First-principles data

Within Boltzmann equation in PET-MAD, on a structure that the potential relaxed and DFT didn't, Cs₂Cd₃Te₄ (space group Ibam) (temperature: 300) is found to have a wave-like tunneling fraction of κL at 300 K from the Boltzmann transport equation with a machine learning potential of 22.92 %, a four-phonon scattering fraction for heat-carrying phonons at 300 K (BTE, MLIP) of 20.0 %, a phonon MFP at 50% of cumulative κL at 300 K from the Boltzmann transport equation with an MLIP of 9.4 nm, a lattice contribution to the a-axis thermal conductivity at 300 K (MLFF + BTE) of 0.45 W/m·K, a κph,b (300 K, MLIP + BTE) of 0.46 W/m·K and a c-axis phonon thermal conductivity κph at T = 300 K (Boltzmann transport equation, MLFF) of 0.33 W/m·K. Within r2SCAN+rVV10, NdAsSe (space group P2₁/m) is found to have an average volume per atom of 24.3 Å³ per atom.